Simulation summary

Formula & Space group & Case & Theory & Remark & Energy of substitution [eV] \\
\hline
orthorhombic LaCoAl & Pbcm & substitutional Rh impurity at the Co site, 1 in 8 & r2SCAN-L & doubtful: it includes the strain energy of another functional's geometry & -1.36 \\
trigonal IrSn & P$\bar{3}$m1 & substitutional vanadium impurity at the Sn site, 1 in 18 & LDA & doubtful: it includes the strain energy of another functional's geometry & 0.44 \\
La2Pd3AgP4 & C222 & Pt substituting for Pd (4-fold site), 1 in 9 & vdW-DF2 & - & 0.05 \\
hcp Fe & P6$_{3}$/mmc & Ir on a lattice site, 1 in 36 & SevenNet-0 (machine-learned potential) & - & -0.50 \\
tetragonal Mg$_{2}$CuGaSe$_{4}$ & I$\bar{4}$2m & substitutional S impurity at the Se site, 1 in 20 & PET-OMat-S (machine-learned potential) & - & -0.24 \\
Au4InSn2 & Pbam & Zn substituting for In, 1 in 4 & r²SCAN & - & 0.45 \\
tetragonal In$_{3}$GaAs$_{4}$ & P$\bar{4}$m2 & substitutional Ge impurity at the In site (site 3 of 3), 1 in 12 & MACE-MPA-0 (machine-learned potential) & - & 1.00 \\
triclinic LaAu$_{10}$Ag$_{2}$ & P$\bar{1}$ & substitutional Cd impurity at the Au site (site 5 of 6), 1 in 20 & mBEEF & doubtful: it includes the strain energy of another functional's geometry & -0.34 \\
hexagonal FeCoAs & P$\bar{6}$2m & substitutional Mn impurity at the Fe site, 1 in 9 & r²SCAN & doubtful & -0.76 \\
triclinic CsHg & P$\bar{1}$ & substitutional Cd impurity at the Hg site (9-fold site), 1 in 16 & r²SCAN & - & 0.44 \\
orthorhombic OsOCl$_{2}$ & Immm & substitutional N impurity at the O site, 1 in 9 & r2SCAN+D3(BJ) & doubtful & 1.78 \\
trigonal Mg$_{3}$Cu$_{8}$In & P3m1 & substitutional Ca impurity at the Mg site (next to 12 Cu, 1 In and 3 Mg), 1 in 9 & r²SCAN & - & 0.11 \\
GaAlAsSb & R3m & Mg substituting for Ga (next to 4 As), 1 in 8 & LDA & doubtful: it includes the strain energy of another functional's geometry & -0.08 \\
triclinic BaAg$_{2}$SnSe$_{3}$Te & P1 & substitutional Zn impurity at the Ag site (site 1 of 2), 1 in 8 & SCAN+rVV10 & doubtful: it includes the strain energy of another functional's geometry & 0.33 \\
orthorhombic BaCu$_{3}$O$_{4}$ & Cmmm & substitutional As impurity at the Cu site (site 2 of 2), 1 in 12 & MACE-MPA-0 (machine-learned potential) & - & -1.01 \\
trigonal BaScP$_{2}$O$_{8}$ & P$\bar{3}$m1 & substitutional Se impurity at the P site, 1 in 6 & PBEsol & - & 4.61 \\
hexagonal Zr$_{3}$O & P6$_{3}$22 & substitutional Se impurity at the O site, 1 in 6 & HSE06 & - & 4.01 \\
hexagonal Hf$_{2}$NiAl$_{3}$ & P6$_{3}$/mmc & substitutional Zr impurity at the Hf site, 1 in 12 & HSE06 & - & -0.18 \\
hexagonal SiO$_{2}$ & P6$_{3}$22 & substitutional Na impurity at the Si site, 1 in 12 & r²SCAN & doubtful: the cell's symmetry or starting geometry may have kept it from a lower structure & 11.74 \\
Y4O & Pm-3m & N substituting for O, 1 in 8 & HSE06 & doubtful: it includes the strain energy of another functional's geometry & 2.73 \\
tetragonal Hf$_{2}$Si & I4/mcm & substitutional Pd impurity at the Si site, 1 in 8 & LDA & doubtful: it includes the strain energy of another functional's geometry & 1.53 \\
WC-type ZrTe & - & substitutional Hf impurity at the Zr site, 1 in 18 & SG4 & doubtful: it includes the strain energy of another functional's geometry & 0.46 \\
β-Mn$_{3}$Al$_{9}$Si & - & substitutional Mo impurity at the Mn site, 1 in 6 & PBEsol & doubtful & 0.48 \\
trigonal NbS & P$\bar{3}$m1 & substitutional F impurity at the S site, 1 in 18 & r2SCAN+rVV10 & - & -0.52 \\
Hf4ZnN3 & P63/mmc & Cd substituting for Zn, 1 in 6 & r2SCAN+rVV10 & - & 0.25 \\
L12 NbRu$_{3}$ & Pm$\bar{3}$m & substitutional Pt impurity at the Ru site, 1 in 24 & r2SCAN+SOC & - & -1.16 \\
rhombohedral MgZn$_{6}$Se$_{5}$Te$_{2}$ & R3m & substitutional Fe impurity at the Zn site (site 2 of 6), 1 in 18 & r²SCAN & - & 1.27 \\
InGa$_{3}$Se$_{3}$S & - & substitutional Fe impurity at the Ga site (next to 1 In, 1 S and 2 Se) in a sheet, 1 in 12 & MACE-MPA-0 (machine-learned potential) & - & 1.55 \\
monoclinic Ag$_{2}$ZnF$_{5}$ & Cc & substitutional Cd impurity at the Zn site, 1 in 4 & MACE-MPA-0 (machine-learned potential) & - & 0.22 \\
Nb4AuSiC2 & P-6m2 & P substituting for C, 1 in 8 & MS2 & doubtful: it includes the strain energy of another functional's geometry & 0.99 \\
Sr2SnO4 & Cmce & In substituting for Sn, 1 in 4 & MACE-MPA-0 (machine-learned potential) & - & 1.61 \\
Ti3SiO8 & Pm & Bi substituting for Ti (site 3 of 3), 1 in 6 & WC & doubtful: it includes the strain energy of another functional's geometry & 8.51 \\